crystal & system & functional & remark & isotropic ¹³C hyperfine coupling a [MHz] & axial ¹³C hyperfine coupling b (A∥ = a + 2b) [MHz] & net spin on the atom (in its Voronoi cell) [electrons] \\
\hline
4H-SiC & V_Si-V_C, 4H polytype, charge +1, spin 3/2, on the hexagonal site of C and the hexagonal site of Si, about C3v symmetry, nucleus: C with 3 Si at 1.84 to 1.85 Å, with the most spin, mean of 3 alike & PBEsol on HSE06 geometries & a state with opposed spins is lower; not HSE06's ground state; not a gapped ground state in this method & 28.1 & 18.8 & 0.683 \\